SrIn2P2 [P6_3/mmc], nitrogen at the phosphorus position (N_P); r2SCAN+rVV10 with HSE06 band edges; acceptor ionization energy (-/0) 0.99 eV; (-/0) CTL below the CBM 0.02 eV
MgInGaF6 [P312], (11-20) surface, ending in F over F and F, from the bulk band edges; HSE06; IP 6.98 eV
V6GaSi [Pm-3], (100) surface plane, terminated by V over V2Si; r²SCAN; workfunction 3.62 eV
Si-I, boron–indium complex (B_Si–In_Si); HSE06; Eb (EF at the VBM, > 0 is attractive) 0.47 eV; Eb (EF at midgap, > 0 is attractive) -0.19 eV; Eb (EF at the CBM, > 0 is attractive) -0.22 eV; Eb (neutral pair from neutral constituents, > 0 is attractive) 0.47 eV
MgB7 [Imma], neutral boron-site vacancy (V_B), site 8h at 0 0.08 0.18, B-rich; r²SCAN; ΔEf 3.41 eV
β-Ni2P2O7, (11-1) surface plane, terminated by half a plane of O over half a plane of O and P; r2SCAN+U; magnetic moment within the atomic spheres of the uppermost Ni atoms 1.68 μB
Ge2SiAs3 [C2/m], interstitial H; r2SCAN+rVV10 with HSE06 band edges; (-/+) CTL above the VBM 0.56 eV; (-/+) CTL below the CBM 0.54 eV
KSb2Se4 [P-1], (001) surface plane, terminated by Sb over Se, from the bulk band edges; r2SCAN+rVV10; IP 4.74 eV
CuAlTe1.792S0.208 [I-42d], random alloy; HSE06; calculated band gap 2.09 eV
Mg2Sn2As3P [C2], (100) surface plane, terminated by half a plane of As over MgSn; r2SCAN+rVV10; displacement of surface arsenic atoms away from the middle of the slab 0.09 Å
CaAl2O(BO3)2 [R-3c], lanthanum at the calcium position (La_Ca), in the growth that favours it most; r2SCAN with HSE06 band edges; E_form at the VBM (q = +1) -3.15 eV; E_form at the VBM (q = 0) 2.55 eV; E_form at the VBM (q = -1) 8.68 eV
full-Heusler Ni2MnSb, (111) surface plane, terminated by half a plane of Sb over Ni; r²SCAN; magnetic moment within the atomic spheres of the uppermost Mn atoms 3.88 μB
SiC [P63mc], Ti migration by the interstitial mechanism, 4H, charge +2, unpaired electrons: 2; HSE06; migration barrier in the (0 0 1) plane 3.03 eV
Sr5Ta5O17 [Pnnm], (010) surface, ending in Sr over O; r²SCAN; displacement of surface strontium atoms away from the middle of the slab -0.65 Å
AgBiP2S6 [P-1], nitrogen at the sulfur position (N_S), site 2i at 0.32 0.3 0.03; r2SCAN+rVV10 with HSE06 band edges (remark: further charges may be stable); acceptor ionization energy (-/0) 0.17 eV; (-/0) CTL below the CBM 1.74 eV
AgCuAl2O4 [P-6m2], Cu vacancy, in the growth that favours it most; r2SCAN with HSE06 band edges; defect formation energy at mid-gap 0.53 eV
D019 MoCo3 [P63/mmc], (0001) surface, ending in MoCo3 over MoCo3; r²SCAN; magnetic moment within the atomic spheres of the uppermost Co atoms 1.54 μB
PdSeO3 [P2_1/m], interstitial oxygen (O_i); r2SCAN+rVV10 with HSE06 band edges (remark: further charges may be stable); (2-/-) CTL above the VBM 1.75 eV; (2-/-) CTL below the CBM 1.09 eV
Ba3Ta2VO9 [P-3m1], (01-12) surface plane, terminated by half a plane of O over BaTaO; r2SCAN+U; average surface stress (fxx + fyy)/2 (positive in tension) 0.5 N/m
Ta1−xWx (x = 0.75) [Im-3m], configurationally random alloy; r²SCAN; mean atomic volume 16.3 Å³ per atom
o-HfO2 [Pca2_1], aluminum–yttrium complex (Al_Hf–Y_Hf); r²SCAN; Eb ((Al_Hf–Y_Hf)⁰ from Al_Hf⁰ + Y_Hf⁰, > 0 is attractive) 0.84 eV; Eb ((Al_Hf–Y_Hf)²⁻ from Al_Hf⁻ + Y_Hf⁻, > 0 is attractive) -0.01 eV
W2NiP3 [C2/m]; r²SCAN; formation enthalpy -0.43 eV atom⁻¹
zinc-blende AlN, Pr substituting for Al; r2SCAN with HSE06 band edges (remark: 4f levels left out); (0/+) CTL above the VBM 1.04 eV; donor ionization energy (0/+) 3.52 eV
Rb2Se5 [P2_12_12_1], (001) surface plane, terminated by Rb over Se; r2SCAN+rVV10; displacement of surface rubidium atoms away from the middle of the slab -0.13 Å